DFT results

formula & space group & method & result \\
\hline
ZnFr$_2$F$_4$ & I4/mmm & r2SCAN meta-GGA & shortest Zn–F bond length 1.95 Å; shortest Fr–F bond length 3.07 Å \\
InPd$_2$La$_2$ & Immm & r2SCAN meta-GGA & shortest Pd–Pd bond length 2.75 Å; shortest Pd–In bond length 2.87 Å; shortest La–Pd bond length 3.04 Å \\
In$_3$Au$_2$PdSc$_3$ & P$\bar{6}$2m & r2SCAN meta-GGA & shortest Pd–In bond length 2.71 Å; shortest Au–In bond length 2.84 Å; shortest Sc–Au bond length 2.94 Å \\
C$_2$H$_6$BaN$_4$O$_5$ & P2$_1$/c & r²SCAN+rVV10 & shortest O–H bond length 0.97 Å; shortest C–O bond length 1.25 Å; shortest N–N bond length 1.32 Å; shortest C–N bond length 1.33 Å; shortest Ba–O bond length 2.73 Å \\
Ag$_4$SbS$_4$ & Cmcm & r2SCAN meta-GGA & shortest Sb–S bond length 2.46 Å; shortest Ag–S bond length 2.54 Å \\
Zn$_3$CaRb$_2$F$_{12}$ & R$\bar{3}$m & r2SCAN meta-GGA & shortest Zn–F bond length 1.91 Å; shortest Ca–F bond length 2.29 Å; shortest Rb–F bond length 2.91 Å \\
KTlV2Br8 & R-3 & r²SCAN+U+rVV10 & shortest V–Br bond length 2.36 Å; shortest K–Br bond length 3.30 Å; shortest Tl–Br bond length 3.58 Å \\
Mg(N3)2·6H2O & Fmmm & r²SCAN+rVV10 & shortest O–H bond length 0.97 Å; shortest N–N bond length 1.17 Å; shortest Mg–O bond length 2.02 Å \\
Zn$_4$CuIr$_3$ & I4/mmm & r2SCAN meta-GGA & shortest Cu–Zn bond length 2.58 Å; shortest Ir–Zn bond length 2.58 Å \\
NiZnGe & P4/nmm & r2SCAN meta-GGA & shortest Ni–Ge bond length 2.44 Å; shortest Zn–Ge bond length 2.49 Å \\
Nb$_3$TeS & P2$_1$/m & r2SCAN meta-GGA & shortest Nb–S bond length 2.48 Å; shortest Nb–Te bond length 2.82 Å \\
BaHo$_2$CoO$_5$ & Pnma & r²SCAN+U & shortest Co–O bond length 2.00 Å; shortest Ho–O bond length 2.29 Å; shortest Ba–O bond length 2.70 Å \\
NaSr2 & I4/mmm & r2SCAN meta-GGA & shortest Na–Sr bond length 3.92 Å \\
BiPd$_8$Ba$_3$ & R3m & r2SCAN meta-GGA & shortest Pd–Pd bond length 2.75 Å; shortest Pd–Bi bond length 2.86 Å; shortest Ba–Pd bond length 3.17 Å \\
Tb$_2$PmLi$_3$S$_6$ & C2/m & r2SCAN meta-GGA & shortest Li–S bond length 2.69 Å; shortest Tb–S bond length 2.75 Å; shortest Pm–S bond length 2.80 Å \\
Sc$_2$La$_3$S$_7$ & C2/m & r2SCAN meta-GGA & shortest Sc–S bond length 2.51 Å; shortest La–S bond length 2.83 Å \\
PtTa$_2$Se$_4$S$_2$ & C2/m & r²SCAN+rVV10 & shortest Pt–Se bond length 2.45 Å; shortest Ta–S bond length 2.49 Å \\
Ta$_2$Te$_3$S & P$\bar{6}$m2 & r²SCAN+rVV10 & shortest Ta–S bond length 2.54 Å; shortest Ta–Te bond length 2.78 Å \\
NiCo & Cm & r2SCAN meta-GGA & shortest Co–Co bond length 2.44 Å; shortest Ni–Ni bond length 2.45 Å \\
U$_2$Tl$_3$KTe$_6$ & C2/m & r²SCAN+rVV10 & shortest U–Te bond length 2.91 Å; shortest Tl–Te bond length 3.31 Å; shortest K–Te bond length 3.38 Å \\
Bi$_6$Ca$_5$O$_8$Br$_{12}$ & Immm & r2SCAN meta-GGA & shortest Bi–O bond length 2.27 Å; shortest Ca–O bond length 2.39 Å; shortest Ca–Br bond length 2.67 Å; shortest Bi–Br bond length 3.20 Å \\
Se2O3F2 & P-1 & r²SCAN+rVV10 & shortest Se–O bond length 1.61 Å; shortest Se–F bond length 1.78 Å \\
AuAgPdMg & F$\bar{4}$3m & r2SCAN meta-GGA & shortest Mg–Au bond length 2.79 Å; shortest Mg–Pd bond length 2.79 Å; shortest Pd–Ag bond length 2.79 Å \\
Rb$_6$BrF$_5$ & C2/m & r²SCAN+rVV10 & shortest Rb–F bond length 2.65 Å; shortest Rb–Br bond length 3.19 Å \\
Hf2CuAs3 & P-4m2 & r2SCAN meta-GGA & shortest Cu–As bond length 2.60 Å; shortest Hf–As bond length 2.71 Å \\
ScV2 & I4/mmm & r2SCAN meta-GGA & shortest V–V bond length 2.55 Å; shortest Sc–V bond length 2.96 Å \\
Cu2Au4Ge & Cmmm & r2SCAN meta-GGA & shortest Cu–Ge bond length 2.51 Å; shortest Au–Ge bond length 2.63 Å; shortest Cu–Au bond length 2.68 Å \\
YRbFr$_2$Br$_6$ & Fm$\bar{3}$m & r²SCAN+rVV10 & shortest Y–Br bond length 2.77 Å; shortest Rb–Br bond length 3.18 Å; shortest Fr–Br bond length 4.21 Å \\
CuCdF5 & P-1 & r2SCAN meta-GGA & shortest Cu–F bond length 1.85 Å; shortest Cd–F bond length 2.14 Å \\
Ru$_2$AcSi$_2$ & I4/mmm & r2SCAN meta-GGA & shortest Ru–Si bond length 2.38 Å; shortest Ac–Ru bond length 3.37 Å \\
PtAg$_2$Br$_6$ & R$\bar{3}$ & r²SCAN+rVV10 & shortest Pt–Br bond length 2.49 Å; shortest Ag–Br bond length 2.75 Å \\
InAuPt$_2$ & P4/mmm & r2SCAN meta-GGA & shortest Pt–Au bond length 2.85 Å; shortest Pt–In bond length 2.85 Å \\